First-principles data

Formula  Case  Theory  Remark  Ni 2p3/2 binding energy (referenced to the Fermi level, calibrated to one measured line) [eV]
bare NiSi(010), in the setting Pnma, whose b is the shortest axis  surface Ni atom (bonded to 4 Si, and to Si of the adsorbate; level with the adsorbate-free surface's top heavy atom) beside reacted SiF2 (split into FSi (on Ni and Si) and F (on Si)), coverage 0.89 per nm²  r²SCAN ΔSCF on r²SCAN+rVV10 geometries  its lab check passed, but had no case like this; the thin slab distorts; the surface is metastable, as it has a lower form; its calibration, in a metal, may not carry over; other products may be lower  853.36